tetragonal Ir₂MnMo (P4/mmm)
functional: r2SCAN
C11: 394 GPa
C12: 175 GPa
C13: 189 GPa
C33: 455 GPa
C44: 197 GPa
C66: 229 GPa

NpO2(CO3) (Imm2)
functional: r2SCAN+rVV10
mh* (∥ a): 16 m_e
hole effective mass along the c axis: 23 m_e

tetragonal BiRuSc₂ (P4/mmm), 99Ru Mössbauer parameters
functional: r2SCAN
Ru Mössbauer isomer shift with respect to ruthenium metal: -0.01 mm/s
e²qQ for Ru: 0.56 mm/s
main component Vzz of the EFG tensor at Ru: 7.26 ×10²¹ V/m²
electric field gradient asymmetry η at the ruthenium nucleus: 0.00

monoclinic H₈Na₂Pt (C2/m)
functional: r2SCAN
ΔE_hull: 51 meV atom⁻¹
cohesive energy (E_coh): 2.72 eV per atom
density ρ: 3.77 g/cm3
formation energy E_f calculated with spin–orbit coupling (SOC): -0.307 eV per atom